Task: estimate the r2SCAN, from the optical spectrum result for G-phase Hf6Co16Ge7.
Answer: plasma energy of the free electrons 1.95 eV

Q: What does r2SCAN, from the optical spectrum give for MnFeCo6 (Amm2, orthorhombic)?
A: The plasma energy of the free electrons is 6.66 eV.

Q: What does r2SCAN, from the optical spectrum give for Tb2GeSi (Amm2)?
A: The plasma energy of the free electrons is 3.77 eV.

Q: What does r2SCAN, from the optical spectrum give for Tm6Pd2Al (Immm, orthorhombic)?
A: The plasma energy of the free electrons is 1.84 eV.

Task: estimate the r2SCAN, from the optical spectrum result for cubic BaFeO3 (Pm-3m).
Answer: plasma energy of the free electrons 3.31 eV

Q: What does r2SCAN, from the optical spectrum give for Sr4Ta25O40 (P2/m)?
A: The plasma energy of the free electrons is 2.01 eV.

Q: What does r2SCAN, from the optical spectrum give for La3In7 (Cmmm, orthorhombic)?
A: The plasma energy of the free electrons is 3.24 eV.

Task: estimate the r2SCAN, from the optical spectrum result for ZrFe3Ge2 (Pmmn, orthorhombic) (wavelength: 633, thickness: 10).
Answer: plasma energy of the free electrons 2.32 eV

Q: What does r2SCAN, from the optical spectrum give for Ti4FeZn (P4/mmm, tetragonal)?
A: The plasma energy of the free electrons is 3.68 eV.

Q: What does r2SCAN+rVV10, from the optical spectrum give for TbCu2In (Fm-3m)?
A: The plasma energy of the free electrons is 4.95 eV.

Task: estimate the r2SCAN, from the optical spectrum result for CaLaGe3 (Fmmm, orthorhombic).
Answer: plasma energy of the free electrons 1.85 eV

Q: What does PBEsol, from the optical spectrum give for TiNbO4 (Cmmm) (wavelength: 633, thickness: 10)?
A: The plasma energy of the free electrons is 3.68 eV.

Task: estimate the r2SCAN, from the optical spectrum result for Ni (Fm-3m).
Answer: plasma energy of the free electrons 7.80 eV
In experiments on it, the plasma energy is 4.9 eV.

Q: What does r2SCAN+rVV10, from the optical spectrum give for Ti2NbPd (Fm-3m, cubic)?
A: The plasma energy of the free electrons is 4.45 eV.

Task: estimate the PBEsol, from the optical spectrum result for B2 NiAl (Pm-3m) (wavelength: 555, thickness: 200).
Answer: plasma energy of the free electrons 7.23 eV

Task: estimate the r2SCAN, from the optical spectrum result for La4Al3O10 (I4/mmm, tetragonal).
Answer: plasma energy of the free electrons 1.59 eV

Task: estimate the r2SCAN+rVV10, from the optical spectrum result for Ga3S4 (P-43m, cubic).
Answer: plasma energy of the free electrons 3.52 eV

Task: estimate the r2SCAN, from the optical spectrum result for Sr4Ag3Zn (Pmm2).
Answer: plasma energy of the free electrons 3.65 eV

Q: What does r2SCAN, from the optical spectrum give for Fe2CoB2 (P4/mbm, tetragonal)?
A: The plasma energy of the free electrons is 4.62 eV.

Task: estimate the r2SCAN, from the optical spectrum result for Y3Bi2Te (Immm, orthorhombic) (wavelength: 1550, thickness: 10).
Answer: plasma energy of the free electrons 3.76 eV

Q: What does r2SCAN, from the optical spectrum give for Ni6Zn2C (P4/mmm, tetragonal)?
A: The plasma energy of the free electrons is 2.41 eV.

Task: estimate the r2SCAN, from the optical spectrum result for Ti2NbSn (Fm-3m, cubic).
Answer: plasma energy of the free electrons 3.69 eV

Q: What does r2SCAN, from the optical spectrum give for Sc3RuC4 (Immm, orthorhombic)?
A: The plasma energy of the free electrons is 2.96 eV.

Task: estimate the r2SCAN, from the optical spectrum result for YCoC2 (Amm2).
Answer: plasma energy of the free electrons 2.20 eV